Computed values

| Compound | Space group | System | Functional | Computed band-gap energy [eV] |
|---|---|---|---|---|
| monoclinic ordered Sr₂SeBr₀.₅Cl₁.₅ | No. 8 | in the Sr₄Te₂BrCl₃ lattice | DD-r2SCANH | 5.4 |